[PBEsol] wurtzite ZnS, C_Zn, sublattice concentration 1/24: energy of substitution = 6.18 eV
[r²SCAN] BaCoS2O8 (R-3), neutral Co vacancy, 48-atom cell: average outward displacement of the defect's nearest neighbors = 0.095 Å, maximum host-atom displacement Δr_max = 0.130 Å
[HSE06] MgCdZn2O4 (#25): computed max. energy gap near E_F = 2.327 eV, computed ε(lowest unoccupied) − ε(highest occupied) = 2.327 eV
[MS-PBEl] Na2PtO3 (#12): computed E_g = 1.72 eV